Computed values

Ge3Si2Sn (space group #119), biaxial ε_∥ = +0.75%, (001) plane | GFN1-xTB (tight binding) | min. optical phonon freq. at Γ (imag. as negative): 47.48 cm^-1
AlGaP2 (space group #115), fixed GaAlAs2 cell | DFT-PBEsol | min. optical phonon freq. at Γ (imag. as negative): 129.0 cm^-1
AuIn (space group #123), +3% strain applied along the [001] axis | DFT-PBE | min. optical phonon freq. at Γ (imag. as negative): 51.44 cm^-1
ScAlO3 (scandium aluminate) (space group #148) | WC | min. optical phonon freq. at Γ (imag. as negative): 235.4 cm^-1
Cd3Hg2S3Se2 (space group #160), biaxial ε_∥ = -1.5%, (0001) plane | PET-MAD-S 1.6+D3(BJ) (machine-learned potential) | min. optical phonon freq. at Γ (imag. as negative): 16.58 cm^-1
GeO4Si (space group #65), biaxial ε_∥ = +1.5%, (001) plane | DFT-PBE | min. optical phonon freq. at Γ (imag. as negative): 184.2 cm^-1
C15 ZrMo2 (space group Fd-3m), -0.8% biaxial strain in the (001) plane | DFT-PBEsol | min. optical phonon freq. at Γ (imag. as negative): 169.4 cm^-1
As2GeS2Te2 (space group #44) | PET-OMat-S (machine-learned potential) | min. optical phonon freq. at Γ (imag. as negative): -162.9 cm^-1
GePt2SiTi2 (space group #31) | SevenNet-0 (machine-learned potential) | min. optical phonon freq. at Γ (imag. as negative): 36.27 cm^-1
CoFe2Ni8Pt (space group #38) | EAM (force field) | min. optical phonon freq. at Γ (imag. as negative): 67.67 cm^-1
Hg2S3SeZn2 (space group #156) | Stillinger-Weber (force field) | min. optical phonon freq. at Γ (imag. as negative): 43.73 cm^-1
α-Zr (space group P63/mmc) | DFT (LDA) | min. optical phonon freq. at Γ (imag. as negative): 52.20 cm^-1
HgSe5TeZn5 (space group #156) | PET-OMat-S (machine-learned potential) | min. optical phonon freq. at Γ (imag. as negative): 23.27 cm^-1
PbLaAlO4 (space group I4mm) | DFT-PBEsol | min. optical phonon freq. at Γ (imag. as negative): 62.16 cm^-1 | mean electronic dielectric constant ε_∞: 5.986 | polarization-averaged long-wavelength refractive index: 2.447 | Δn (n_e − n_o): -0.093
Mg2Pd (space group #180) | MACE-MPA-0 (machine-learned potential) | min. optical phonon freq. at Γ (imag. as negative): 43.38 cm^-1
hexagonal-diamond germanium, -2.25% strain applied along the [11-20] axis | DFT-PBE | min. optical phonon freq. at Γ (imag. as negative): 50.79 cm^-1